{"formula": "Al₃Ni₂", "sg": "No. 166", "case": "palladium substituting for nickel, 12.5% Pd-doped", "xc": "DFT (PBE)", "a [Å]": 2.800, "c lattice constant [Å]": 30.94, "mean distance between the dopant and its 12 nearest neighbours [Å]": 2.684, "ΔV/V (per-atom volumes) [%]": 1.792}
{"formula": "vanadium dioxide(R)", "xc": "DFT (PBEsol)", "density of states within about 0.2 eV of the Fermi energy [states/eV per atom]": 0.507, "spin polarisation near the Fermi level [%]": 82.87, "highest spin moment of any atom [μB]": 1.016}
{"formula": "In₂Ga₂SSe₃", "sg": "No. 8", "case": "2D form, 2-layer-thick film", "xc": "PBE+D3(BJ)", "reciprocal of the direction-averaged inverse hole effective mass [m_e]": 2.366}
{"formula": "LaYGeI2", "sg": "R3m", "case": "sheet, 2 layers", "xc": "r2SCAN+rVV10", "remark": "doubtful", "electron affinity (EA) [eV]": 4.3}
{"formula": "(100) PdNiGe₂ surface", "sg": "No. 31", "case": "3.5 Å slab", "xc": "DFT (PBEsol)", "surface energy [J m⁻²]": 1.3}
{"formula": "(100) TiPd₂Ag surface", "sg": "No. 59", "case": "9.2 Å slab", "xc": "optB88-vdW", "work function φ [eV]": 4.7}
{"formula": "cubic aluminum phosphide", "case": "neutral aluminum vacancy, simulation box of 32 atoms", "xc": "vdW-DF-cx", "remark": "doubtful: the moment doesn't fit the electron count, so bands are partly filled on this k-mesh", "net spin magnetization integrated over the cell [μB]": 1.888, "highest spin moment of any atom [μB]": 0.339}
{"formula": "vacancy-ordered double perovskite rubidium hexachlorotellurate", "sg": "No. 225", "case": "neutral chlorine vacancy, 36-site supercell, all Δμ = 0 relative to the elemental phases", "xc": "DFT (PBE)", "E_f [eV]": 1.8}